[r2SCAN] Zr3InN (Cmcm): DOS near EF (about ±0.4 eV) = 0.529 states/eV per atom
[r2SCAN] MgPtSi (Pnma), Al incorporated on the Si sublattice, 1 out of 16: DOS near EF (about ±0.4 eV) = 0.273 states/eV per atom
[r2SCAN] MgV4O10 (Amm2), Cr incorporated on the vanadium sublattice (8-fold site), 12.5% Cr substitution (remark: doubtful: the average over energy may be far from the value at the Fermi level itself, and can even change the other way): DOS near EF (about ±0.4 eV) = 0.167 states/eV per atom
[LDA] IrGe2 (Fm-3m), neutral missing Ir atom, simulation box of 24 atoms: DOS near EF (about ±0.4 eV) = 0.467 states/eV per atom
[r2SCAN] ZrGaAl2 (I4/mmm), neutral Al on the Zr site, simulation box of 36 atoms: DOS near EF (about ±0.4 eV) = 0.296 states/eV per atom
[r2SCAN] Cr4VTe8 (P-3m1), Cd incorporated on the Cr sublattice (8-fold site), 1 out of 8: DOS near EF (about ±0.4 eV) = 0.445 states/eV per atom, spin polarisation near the Fermi level = 54.41 %, M_tot per cell = 23.78 Bohr magnetons, max. atomic spin moment ms = 3.382 Bohr magnetons
[PBEsol] Hf3PAs (Cmcm): DOS near EF (about ±0.4 eV) = 0.540 states/eV per atom
[HSE06] Y2Cu3Al2 (C2/m): DOS near EF (about ±0.4 eV) = 0.444 states/eV per atom, ω_max(Γ) of the simulation cell = 289.0 cm⁻¹
[r2SCAN+SOC] vanadium disilicide (P3212), Pb incorporated on the vanadium sublattice, 1 out of 9: DOS near EF (about ±0.4 eV) = 0.417 states/eV per atom
[SCAN] WTi2Si2C5 (R3m), N incorporated on the C sublattice (site 5 of 5), 20% N substitution: DOS near EF (about ±0.4 eV) = 0.244 states/eV per atom
[PBEsol] Zr3N2 (R3m), neutral missing N atom (site 1 of 2), simulation box of 35 atoms: DOS near EF (about ±0.4 eV) = 0.629 states/eV per atom
[OFR2] TiMo3S6Se2 (Pmm2), neutral missing Se atom, simulation box of 48 atoms: DOS near EF (about ±0.4 eV) = 0.376 states/eV per atom
[OFR2] Pd3Nb6S16Br2 (P1), middle dopant–dopant configuration: DOS near EF (about ±0.4 eV) = 0.227 states/eV per atom
[AM05+U+SOC] Ba2SnBiO6 (Fm-3m), Fe substituting for Bi, 1 in 4: DOS near EF (about ±0.4 eV) = 0.083 states/eV per atom, M_tot per cell = 4.849 Bohr magnetons, max. atomic spin moment ms = 4.233 Bohr magnetons, maximum absolute local orbital moment = 0.023 Bohr magnetons
[r2SCAN] TaMo3S6Se2 (P-6m2): DOS near EF (about ±0.4 eV) = 0.187 states/eV per atom
[rMS-RPBEl] Sc2Te (I4/mmm): DOS near EF (about ±0.4 eV) = 0.874 states/eV per atom
[HSE06] dizirconium silicide (I4/mcm), Re incorporated on the Si sublattice, 25% Re substitution: DOS near EF (about ±0.4 eV) = 0.605 states/eV per atom
[r2SCAN+D4+SOC] LaCu4Al8 (C2/m), Zn incorporated on the Al sublattice (14-fold site), 1 out of 16: DOS near EF (about ±0.4 eV) = 0.241 states/eV per atom
[r2SCAN] A15 wolfram, Sn on a lattice site (14-fold site), 1 out of 32: DOS near EF (about ±0.4 eV) = 0.426 states/eV per atom
[revTPSS] W2GaSi3 (P4mm): DOS near EF (about ±0.4 eV) = 0.318 states/eV per atom
[PBEsol] Hf4MoC3N2 (R-3m): DOS near EF (about ±0.4 eV) = 0.258 states/eV per atom
[WC] A15 V3Ir, Pb incorporated on the Ir sublattice, 25% Pb substitution: DOS near EF (about ±0.4 eV) = 1.063 states/eV per atom
[PBEsol] Ba2Mg3Zn (R-3m), neutral missing Ba atom, simulation box of 24 atoms: DOS near EF (about ±0.4 eV) = 0.853 states/eV per atom
[PBEsol] Sc3Se2 (Pnma), In incorporated on the Sc sublattice (site 2 of 3), 1 out of 24: DOS near EF (about ±0.4 eV) = 0.648 states/eV per atom